Formula & System & Method & Remark & Result \\
\hline
substitutional Al on the Co sublattice at the Σ5 (310)/[001] STGB in fluorite CoSi2 & in the boundary plane on an Co site, 1 solute per 0.89 nm² & r2SCAN & not checked against measurements & segregation energy E_seg (zero: solute substituting in bulk CoSi2, negative: bound) -0.75 eV \\
atom of boron in place of silicon at the coincidence boundary between Si-terminated (111) CoSi2 and N-terminated (0001) TaN of the WC structure type & solute coverage 1 atom per 0.86 nm², 7:12 coincidence cell, 10.9° rotation, TaN strained -2.2% and -2.2% & RPBE & not checked against measurements; an idealized interface, with no sites tried inside the TaN; a lower structure may exist; the clean interface may be only metastable; the solute relaxes over 1 Å off that site & E_seg at the most stable segregation site, relative to a substitutional site in bulk CoSi2 (negative if bound) -0.97 eV \\